monoclinic tetraboron carbide [Cm] / LAK / effective isotropic shear modulus μ 221 GPa / orientation-averaged Young's modulus 508 GPa / ν$_{iso}$ 0.151; vs experiment: B4C (B4C type, R-3m): shear modulus 184 GPa; B4C (R-3m): Young's modulus 450 GPa, Poisson's ratio 0.18 (typical polycrystalline ceramic, density 2.52 g/cm3)